Simulation summary

| Crystal | Space group | Theory | Remark | Magnetic moment [μB/atom] |
|---|---|---|---|---|
| hexagonal YLu3B4 | #187 | r²SCAN | the magnetic order is undecided | 0.1 |
| cubic HgMg3 | #221 | r²SCAN | - | 0.0 |
| rhombohedral NaK2BP2 | #166 | r2SCAN+rVV10 | - | 0.0 |
| monoclinic CeCl2F6 | #8 | r2SCAN+rVV10 | - | 0.0 |
| InGa2AsP2 | Imm2 | r2SCAN+rVV10 | - | 0.0 |
| tetragonal MnCd2MgTe4 | #121 | r2SCAN+rVV10 | - | 0.0 |
| Zn2SeIBr | Imm2 | HSE06+D3 | - | 0.0 |
| cubic HgRhY2 | #225 | GGA-PBEsol | - | 0.0 |
| rhombohedral Cs2CaSe2O6 | #166 | r2SCAN+rVV10 | - | 0.0 |
| hexagonal RuSc3Y3Te2 | #189 | GGA-PBE | - | 0.0 |
| cubic HgPtLu2 | #225 | r²SCAN | - | 0.0 |
| Ti4In2ON | P-3m1 | r²SCAN | - | 0.0 |
| Na2Al2O(BO3)2 | P312 | r²SCAN | - | 0.0 |
| PtGaGe | F-43m | GGA-PBEsol | - | 0.0 |
| KBeB3N4 | Pmm2 | r²SCAN | - | 0.0 |
| Li2TlGe | Fm-3m | r²SCAN | - | 0.0 |
| monoclinic HfGeTe2Se | #11 | r2SCAN+rVV10 | - | 0.0 |
| rhombohedral KGeF3 | #161 | GGA-PBEsol | - | 0.0 |
| CaZnPH | P3m1 | r²SCAN | - | 0.0 |
| orthorhombic ZnCl2 | #33 | r2SCAN+D4 | - | 0.0 |
| CsAlSiO4 | F-43m | HSE | - | 0.0 |
| orthorhombic ZnNaRbTe2 | #36 | r2SCAN+rVV10 | - | 0.0 |
| monoclinic HgCuAgI2Br2 | #5 | r2SCAN+rVV10 | - | 0.0 |
| ThCu2Si2 | I4/mmm | r2SCAN+rVV10 | - | 0.0 |